HgGeTeO6 (P312) by r2SCAN → density 7.40 g/cm³, energy above competing phases -18 meV/atom, cohesive energy 3.80 eV/atom
Pd8Pt11Zn5 (P4/mmm) by r2SCAN → density 15.67 g/cm³, energy above competing phases 24 meV/atom, cohesive energy 4.58 eV/atom, states at Fermi level 0.91 per eV per atom
TaTc3C (Pm-3m) by r2SCAN → density 12.03 g/cm³, energy above competing phases 134 meV/atom, states at Fermi level 0.66 per eV per atom
sodium hexafluorohafnate (P-31m) by r2SCAN → density 4.56 g/cm³, energy above competing phases 11 meV/atom, cohesive energy 5.18 eV/atom
LaCo2H6 (Cmmm) by r2SCAN → density 5.68 g/cm³
SrRu2Sn2 (I4/mmm) by PBEsol → density 7.82 g/cm³, states at Fermi level 0.42 per eV per atom
RuP8 (C2/m) by r2SCAN → density 3.82 g/cm³, cohesive energy 3.93 eV/atom, states at Fermi level 0.145 per eV per atom
Rb2PtH2I2 (Pmm2) by r²SCAN+rVV10 → density 4.71 g/cm³, energy above competing phases 197 meV/atom, cohesive energy 2.98 eV/atom
LiScBe2Ge2 (P63/mmc) by r2SCAN → density 4.12 g/cm³, energy above competing phases 63 meV/atom, cohesive energy 3.87 eV/atom, states at Fermi level 0.20 per eV per atom
Cs2TlAsTe (C2/m) by r2SCAN → density 4.95 g/cm³, energy above competing phases 108 meV/atom, cohesive energy 2.40 eV/atom
RbAuH2 (P63/mmc) by r2SCAN → density 4.75 g/cm³, cohesive energy 2.48 eV/atom
K3Ga4Al5 (I-4m2) by r2SCAN → density 2.96 g/cm³, energy above competing phases -6 meV/atom, cohesive energy 2.79 eV/atom
Li(NH3)NO3 (P1) by vdW-DF3-opt2 → density 1.68 g/cm³
Dy3Hg2ZnSn2 (Cmcm) by r2SCAN → density 10.28 g/cm³, energy above competing phases 44 meV/atom, states at Fermi level 0.51 per eV per atom
Mg3AlN3 (R3m) by r2SCAN → density 2.85 g/cm³, energy above competing phases 71 meV/atom, cohesive energy 4.35 eV/atom; vs measured: Mg3AlN3 (hexagonal): density = 2.8 g/cm³
MoSe2 (C2/m) by r²SCAN+rVV10 → density 6.66 g/cm³, energy above competing phases 113 meV/atom, cohesive energy 4.44 eV/atom, states at Fermi level 0.13 per eV per atom; vs measured: MoSe2 (P63/mmc): cohesive energy = 4.55 eV per atom (heats of formation); MoSe2 (hexagonal, P63/mmc): density = 6.9 g/cm³ (298 K)